DFT results

Task: estimate the DFT (PBEsol) result for AgZn<sub>5</sub> in P-62m, #189.
Answer: product of resistivity and electron mean free path in the ab plane 17.45 10⁻¹⁶ Ω m², ρ<sub>0</sub> × λ (∥ c) 11.11 10⁻¹⁶ Ω m², VRH Poisson's ratio 0.283, longitudinal acoustic velocity (polycrystalline average) 4.534 km/s, transverse acoustic velocity v<sub>T</sub> in polycrystalline form 2.495 km/s and Debye temperature (elastic) 341.4 K

Q: What does DFT (PBEsol) give for AlCuV<sub>2</sub> in I4/mmm, #139?
A: The product of resistivity and electron mean free path in the ab plane is 7.485 10⁻¹⁶ Ω m² and the ρ<sub>0</sub> × λ (∥ c) is 17.24 10⁻¹⁶ Ω m².

Task: estimate the DFT (PBEsol) result for Au<sub>5</sub>Se in P-62m, #189.
Answer: product of resistivity and electron mean free path in the ab plane 40.90 10⁻¹⁶ Ω m², ρ<sub>0</sub> × λ (∥ c) 14.32 10⁻¹⁶ Ω m², VRH Poisson's ratio 0.429, longitudinal acoustic velocity (polycrystalline average) 3.261 km/s, transverse acoustic velocity v<sub>T</sub> in polycrystalline form 1.151 km/s and Debye temperature (elastic) 150.2 K

Q: What does DFT (PBEsol) give for LaSiZn<sub>3</sub> in P4mm, #99?
A: The product of resistivity and electron mean free path in the ab plane is 18.24 10⁻¹⁶ Ω m², the ρ<sub>0</sub> × λ (∥ c) is 18.91 10⁻¹⁶ Ω m², the VRH Poisson's ratio is 0.210, the longitudinal acoustic velocity (polycrystalline average) is 5.086 km/s, the transverse acoustic velocity v<sub>T</sub> in polycrystalline form is 3.080 km/s and the Debye temperature (elastic) is 384.9 K.

Q: What does r2SCAN meta-GGA give for AgCd in I4<sub>1</sub>/amd, #141 (in the unit cell of AuAg)?
A: The product of resistivity and electron mean free path in the ab plane is 8.576 10⁻¹⁶ Ω m² and the ρ<sub>0</sub> × λ (∥ c) is 8.194 10⁻¹⁶ Ω m².

Task: estimate the DFT (PBEsol) result for AgBa<sub>4</sub>Zn in P4/mmm, #123.
Answer: product of resistivity and electron mean free path in the ab plane 15.99 10⁻¹⁶ Ω m², ρ<sub>0</sub> × λ (∥ c) 29.50 10⁻¹⁶ Ω m², VRH Poisson's ratio 0.236, longitudinal acoustic velocity (polycrystalline average) 2.466 km/s, transverse acoustic velocity v<sub>T</sub> in polycrystalline form 1.451 km/s and Debye temperature (elastic) 139.7 K

Task: estimate the r2SCAN meta-GGA result for NZnZr<sub>2</sub> in R3m, #160 (in the unit cell of MgZr<sub>2</sub>N).
Answer: product of resistivity and electron mean free path in the ab plane 13.07 10⁻¹⁶ Ω m² and ρ<sub>0</sub> × λ (∥ c) 18.03 10⁻¹⁶ Ω m²

Task: estimate the DFT (PBEsol) result for Cu<sub>2</sub>Si<sub>2</sub>Zr in I4/mmm, #139.
Answer: product of resistivity and electron mean free path in the ab plane 25.45 10⁻¹⁶ Ω m², ρ<sub>0</sub> × λ (∥ c) 25.52 10⁻¹⁶ Ω m², VRH Poisson's ratio 0.294, longitudinal acoustic velocity (polycrystalline average) 6.318 km/s, transverse acoustic velocity v<sub>T</sub> in polycrystalline form 3.413 km/s and Debye temperature (elastic) 470.1 K

Task: estimate the DFT (PBEsol) result for LiRuZn<sub>2</sub> in P4/mmm, #123.
Answer: product of resistivity and electron mean free path in the ab plane 9.061 10⁻¹⁶ Ω m², ρ<sub>0</sub> × λ (∥ c) 12.18 10⁻¹⁶ Ω m², VRH Poisson's ratio 0.307, longitudinal acoustic velocity (polycrystalline average) 5.188 km/s, transverse acoustic velocity v<sub>T</sub> in polycrystalline form 2.735 km/s and Debye temperature (elastic) 387.3 K

Q: What does r2SCAN meta-GGA give for VAu3 in P4/mmm (remark: not the ground state; doubtful)?
A: The product of resistivity and electron mean free path in the ab plane is 7.024 10⁻¹⁶ Ω m² and the ρ<sub>0</sub> × λ (∥ c) is 13.37 10⁻¹⁶ Ω m².

Task: estimate the DFT (PBEsol) result for Ti2AgNiAl2 in P-6m2.
Answer: product of resistivity and electron mean free path in the ab plane 32.65 10⁻¹⁶ Ω m², ρ<sub>0</sub> × λ (∥ c) 4.207 10⁻¹⁶ Ω m², VRH Poisson's ratio 0.312, longitudinal acoustic velocity (polycrystalline average) 5.984 km/s, transverse acoustic velocity v<sub>T</sub> in polycrystalline form 3.125 km/s and Debye temperature (elastic) 423.5 K

Task: estimate the DFT (PBEsol) result for GeIr in P4/nmm, #129 (in the unit cell of NiGe).
Answer: product of resistivity and electron mean free path in the ab plane 6.290 10⁻¹⁶ Ω m² and ρ<sub>0</sub> × λ (∥ c) 10.11 10⁻¹⁶ Ω m²